First-principles data

formula	space group	system	theory	remark	result
LaYPS	R3m, No. 160	selenium dopant on a sulfur site, site fraction 1/7	r2SCAN	-	electronic DOS in a window of about ±0.4 eV centered on the Fermi energy 0.349 states/eV per atom
Li3VOF5	P1, No. 1	chromium dopant on a vanadium site, site fraction 1/4	r2SCAN+rVV10	doubtful: it includes the strain energy of another functional's geometry	energy of substitution 2.1 eV
SrZnO2	R-3m	S substituting for O, 1 in 14	r2SCAN	-	lattice constant a 3.856 Å; cell length c 18.22 Å; mean separation between the doped site and its nearest neighbour (NN) 2.043 Å; relative change in volume per atom 3.478 %
PbTe2	I4/mcm	(100) surface, 10.3 Å film	PBEsol	-	γ_surf 0.3 J m-2
Li2TlMnBr6	P-1, No. 2	neutral lithium self-interstitial, 30-atom supercell, referenced to the pure elements	PBEsol	-	formation enthalpy -2.3 eV
Hf5Co2Pt	Fmmm, No. 69	palladium dopant on a platinum site, site fraction 1/4	BEEF-vdW	-	electronic DOS in a window of about ±0.4 eV centered on the Fermi energy 1.088 states/eV per atom
Ca4IrZn	C2/c, No. 15	-	PBEsol	-	electronic DOS in a window of about ±0.4 eV centered on the Fermi energy 0.612 states/eV per atom
Hf6Zr2C3N5	Cm, No. 8	neutral zirconium-on-hafnium antisite (site 1 of 6), calculated in a cell of 48 atoms	r2SCAN	-	mean radial shift ⟨Δr⟩ of the defect's first neighbours (negative if inward) 0.043 Å; maximum host-atom displacement Δr_max 0.048 Å
Y3Ir2NiAl3	P31m	-	LAK	-	electronic DOS in a window of about ±0.4 eV centered on the Fermi energy 0.558 states/eV per atom
Pt7Ni2 (11-20)	P-31m, No. 162	4.7 Å slab	EAM (force field)	-	γ_surf 2.5 J m-2
K2AgAuC4	Pmmm, No. 47	-	SevenNet-0 (machine-learned potential)	-	atomic volume 26 Å³ per atom
NbCo (10-10)	P6_3/mmc, No. 194	4.3 Å slab	BEEF-vdW	-	calculated bandgap 0.0 eV